* K5(O2)Br3 (C2/m, monoclinic): r2SCAN+rVV10 heat of formation -1.6 eV/atom
* Mo3Si4As4Se2S6 (Cm, monoclinic): DFT-r2SCAN heat of formation -0.5 eV/atom
* Mg3Sb2 (P2/m, monoclinic): DFT-r2SCAN heat of formation -0.5 eV/atom [experiment: Mg3Sb2 (P-3m1): formation enthalpy -68.1 kcal/mol]
* CaAlNbO5 (Cc, monoclinic): PBE0 heat of formation -3.1 eV/atom
* Mg2OsAg (Fm-3m, cubic): DFT-r2SCAN heat of formation 0.2 eV/atom
* ZnAlRhO4 (Imma, orthorhombic): DFT-r2SCAN heat of formation -2.0 eV/atom
* CaDy2Ta2WN6 (Pnma, orthorhombic): DFT-r2SCAN heat of formation -1.4 eV/atom
* GeTe2 (P-3m1, trigonal): DFT-PBEsol heat of formation 0.0 eV/atom
* Sc3MgO (Pm-3m, cubic): DFT-r2SCAN heat of formation -1.3 eV/atom
* Cs2Na2Se (R-3m): DFT-PBEsol heat of formation -0.6 eV/atom
* Ge3SiO8 (P3221): DFT-r2SCAN heat of formation -2.1 eV/atom
* ordered Mg0.5Cd0.5S (I-42d, tetragonal): DFT-r2SCAN heat of formation -1.2 eV/atom